Calculated properties

silver scandium indium bromide (AgScIn₂Br₆) in #225 by DFT (r2SCAN) -> theoretical minimum vertical gap between the valence and conduction bands 3.04 eV